Simulation summary

When ordered In0.5Ga0.5Sb0.5As0.5 (P3m1) is calculated with DFT (PBE), the formation energy is -0.19 eV/atom. In the lab, unstrained CoSe (NiAs type, P63/mmc) shows a density of 7.65 g/cm³. When CoSe (Cmcm) (+1% biaxial strain in the (001) plane) is calculated with DFT (PBE), the lattice constant a is 3.663 Å, the lattice constant b is 6.337 Å, the lattice constant c is 5.185 Å, the density is 7.612 g/cm³, the mean distance to the nearest neighbour is 2.475 Å and the shortest distance from Se to its first shell of neighbours is 2.475 Å. When ordered SrZr0.5Ti0.5O3 (Pmm2) is calculated with vdW-DF-C09, the volume is 13.1 Å³/atom. When a 2D sheet of SnIn2Te4 is calculated with DFT (PBE), the work function is 5.00 eV.